Q: What does RPBE//r2SCAN+rVV10 give for the etch step (*N)2(*NH)SiF + HF(g) → (*N)2SiF2···*NH2 (HF adding across the Si-N back bond (to *NH); biaxially strained by -4%) on (0001) face of beta-Si3N4 carrying 6.0 NH2 and 6.0 NH groups per square nanometer (1.38 nm² supercell) (remark: not checked against measurements)?
A: The E_ads of the reactant (negative if bound) is -0.53 eV.

Q: What does ωB97M-V//r2SCAN+rVV10 give for the reaction Si2H6(g) + Cl* → SiH3* + SiH3Cl(g) (exchange with a surface group; the two bonds swap partners) at a surface Ge atom on Cl-terminated Ge(110) (surface cell area 1.36 nm²) (remark: not checked against measurements; includes the strain of a crowded layer)?
A: The reactant adsorption energy (negative if bound) is -0.31 eV and the overall reaction energy, from separated reactants to separated products is -0.96 eV.